At the ωB97M-V//ωB97X-D3(BJ) level, gaseous CoH(iPr-amd) (name: (N,N'-diisopropylacetamidinato)hydridocobalt) (remark: not checked against measurements; a ground state's spin is unsure) shows an IP_ad of 7.32 eV.
At the B2GP-PLYP-D3(BJ)//ωB97X-D3(BJ) level, gaseous SbCl2(OtBu) (name: (tert-butoxo)dichloroantimony) (remark: not checked against measurements; the ion is at best metastable) shows an IP_ad of 9.45 eV.
According to ωB97M-V//ωB97X-D3(BJ), gaseous CrO(NMe2)2 (name: bis(dimethylamido)oxochromium) (remark: not checked against measurements; spin-contaminated) has an IP_ad of 7.08 eV.
At the CCSD(T)//ωB97X-D3(BJ) level, gaseous Pt(MeCp) (name: (methylcyclopentadienyl)platinum) shows an IP_ad of 6.72 eV.
At the PBE0-D3(BJ)//ωB97X-D3(BJ) level, gaseous Co(acac)(C4H6) (name: (acetylacetonato)(butadiene)cobalt) (remark: not checked against measurements; a ground state's spin is unsure) shows an IP_ad of 6.54 eV, an EA_adiab of 0.44 eV and an anion vertical electron detachment energy (VEDE) of 1.48 eV.
According to ωB97M-V//ωB97X-D3(BJ), gaseous NbF4(SMe2) (name: (dimethyl sulfide)tetrafluoroniobium) (remark: not checked against measurements) has an IP_ad of 7.18 eV.
At the ωB97M-V//ωB97X-D3(BJ) level, gaseous Fe(CO)2(NCMe) (name: (acetonitrile)dicarbonyliron) (remark: not checked against measurements) shows an IP_ad (cation rearranges during geometry optimization) of 5.53 eV.
According to B2GP-PLYP-D3(BJ)//ωB97X-D3(BJ), gaseous Cr(CO)4(NMe3) (name: tetracarbonyl(trimethylamine)chromium) (remark: not checked against measurements; the double hybrid and the other functionals disagree; a ground state's spin is unsure; spin-contaminated; this method's vertical and adiabatic electronic energies are in an impossible order, so at least one is poor) has an IP_ad of 8.31 eV.